First-principles data

K$_{3}$NaTh$_{2}$O$_{6}$ (space group C2/c, No. 15) / r2SCAN / total magnetic moment per atom: 0.0 μB per atom
YHBr$_{2}$ (space group P6$_{3}$/mmc, No. 194) / r2SCAN+rVV10 / volumetric mass density: 4.69 g/cm3 / E$_{compound}$ − E$_{competing}$ phases: -60 meV per atom / cohesive energy E$_{c}$: 4.17 eV per atom
EuBe$_{2}$(BO$_{3}$)$_{2}$ (space group P$\bar{1}$, No. 2) / r2SCAN / heat of formation: -2.9 eV per atom
Hg$_{2}$VF$_{6}$ (space group Imma, No. 74) / r2SCAN+U / volumetric mass density: 3.01 g/cm3 / E$_{compound}$ − E$_{competing}$ phases: 38 meV per atom